* amorphous gallium zinc oxide with an atomic Ga:Zn ratio of 1:2, Ga atom (bonded to 4 O at 1.83 to 1.85 Å), undefected host, quenched structure no. 7: r2SCAN with semicore states (remark: such values missed their lab check; a learned potential made the glass) quadrupole coupling C_Q of ⁷¹Ga 5.2 MHz
* amorphous Ga-Zn oxide (Ga:Zn = 5:1), Ga atom (with a share of the trapped electrons; neighbours O at 1.84, 1.84 and 1.87 Å; nearest metal Ga at 2.40 Å; 1.68 Å from the defect) at an O vacancy (charge 0; the missing O was bonded to 2 Ga and 1 Zn; nearest metals Ga at 1.6 Å, Ga at 1.7 Å, Zn at 2.6 Å, Ga at 3.0 Å and Ga at 3.3 Å): HSE06 on r2SCAN geometries (remark: such values missed their lab check; a learned potential made the glass) quadrupole coupling C_Q of ⁷¹Ga -13.1 MHz, field-gradient asymmetry η 0.40
* amorphous indium gallium oxide with an atomic In:Ga ratio of 1:5, Ga atom (bonded to 5 O at 1.82 to 2.01 Å), undefected host, quenched structure no. 5: LAK on r2SCAN geometries (remark: such values missed their lab check; a learned potential made the glass) quadrupole coupling C_Q of ⁷¹Ga 20.7 MHz
* amorphous indium gallium zinc oxide with an atomic ratio of In:Ga:Zn = 1:2:1, Ga atom (bonded to 4 O at 1.82 to 1.85 Å), undefected host, quenched structure no. 7: LAK on r2SCAN geometries (remark: such values missed their lab check; a learned potential made the glass) quadrupole coupling C_Q of ⁷¹Ga -11.6 MHz